hafnium titanium nitride Hf₂Ti₂N₃ [C2/m], (311̄) surface plane
functional: RPBE
CO adsorption energy (RPBE): -1.639 eV